Computed values

r²SCAN predicts that tetragonal Hf2NbRu3 (space group P4/mmm) has a volume of 16.4 A^3/atom.

r²SCAN gives MgMnScS4 (space group C2/c) a volume of 20.6 A^3/atom.